Computed values

LiCa2InAs2Te (space group C2/m, No. 12) by r2SCAN+rVV10 => density 4.49 g/cm³, energy above competing phases -16 meV/atom, cohesive energy 3.68 eV/atom